First-principles data

r2SCAN gives MgPt₂In (Fm3̄m) a mass density of 13.18 g/cm³, a mean NN distance of 2.788 Å, a unit-cell edge length a of 6.438 Å and an average of the 8 shortest interatomic distances from the Mg site of 2.788 Å. LAK predicts that LiZrPtGa (F4̄3m) has an E_f of -0.94 eV per atom. r2SCAN predicts that Ga₃NSb₂ (I4̄m2) (on the lattice of In3NSb2) (remark: without LO-TO splitting) has a highest Γ-point phonon frequency of 303 1/cm. r2SCAN-L gives MgRuO₄ (Pnc2) (+1.6% biaxial strain in the (001) plane) an average volume per atom of 10.7 Å³ per atom. HSE06 gives Sr₂Ru₄Si₂AsP (Amm2) an average volume per atom of 18.2 Å³ per atom. SCAN predicts that Ge₃C (R3m) (-1.5% uniaxial strain along [11-20]) has a computed energy band gap of 0.00 eV. DD-RSH-CAM gives BaMgAsH (P4/nmm) a computed energy band gap of 2.07 eV. LAK predicts that PdAl2 (Fm-3m) has an average DOS within approximately ±0.2 eV of the Fermi level of 0.372 states/eV per atom and an average Fermi velocity of 11.07 10⁵ m/s.